First-principles data

Compound, System, experiment, Method, Ionization potential [eV]
corundum-type indium(III) oxide(11-20) surface, 5.5 Å thick film, In2O3 (Ia-3): ionisation energy 8.15 eV, HSE06, 7.40